monoclinic ZrO₂ (space group P2₁/c), tungsten replacing zirconium, charge 0, spin 1, about C1 symmetry, nucleus: Zr with 7 O at 2.06 to 2.26 Å, 3.45 Å from the atom with the most spin; DD-PBE0 on HSE06 geometries (remark: not checked against measurements); ⁹¹Zr quadrupole coupling constant CQ -22.5 MHz